Computed values

formula; space group; functional; result
Si4CSn3; #6; r2SCAN meta-GGA; "lattice parameter along the a axis 5.648 Å; unit-cell parameter b 3.870 Å; lattice parameter c 8.039 Å; density ρ 4.541 g/cc; average nearest-neighbor distance 2.240 Å; conventional unit cell angle β 90.62 degrees"
Cr2OSeBr2; #25; rev-vdW-DF2; "density ρ 4.816 g/cc; average nearest-neighbor distance 2.315 Å; lattice parameter along the a axis 3.373 Å; unit-cell parameter b 4.795 Å; lattice parameter c 7.649 Å; average nearest-neighbor distance at the 4-coordinate Se site 2.438 Å"